Computed values

When the reaction BuSH → SBu* + H* (by S-H scission; BuSH = butanethiol) on TiC (100), bare (1.21 nm² cell) is calculated with RPBE//r2SCAN+rVV10 (remark: not checked against measurements), the ΔE, separated reactants → adsorbed products, annealed surface is -0.27 eV.
We ran optB88-vdW//r2SCAN+rVV10 on the reaction [C6H15O3Si]* + MoO2Cl2 → Cl* + [C6H15O3Si]MoO2Cl* at a full inhibitor layer of trimethoxy(propyl)silane (bound by Si(nPr)(OMe)3 → SiC6H15O3* + ½ H2; 1.8 per nm²) on bare Pt(111) (1.67 nm² cell) (remark: not checked against measurements) and found that its adsorbed-product state energy with respect to the isolated reactants is -0.72 eV.
When the reaction MoO2* → MoO* + O* on Mo(111) is calculated with RPBE//rev-vdW-DF2 (remark: this method puts whole depositions too far uphill), the reaction energy with each species adsorbed separately is 0.42 eV.
When the reaction Ta(NH3)Cl3* → Ta(NH3)Cl2* + Cl* on N-terminated ε-TaN(10-11) is calculated with rev-vdW-DF2 (remark: this method puts whole depositions too far uphill), the reaction energy with each species adsorbed separately is -0.50 eV.